Calculated properties

crystal, symmetry, theory, V/N [Å³/atom]
MgPt, P4/mmm, r²SCAN-L, 15.7
(COS)2(CO2)9, P-1, r²SCAN+rVV10, 15.0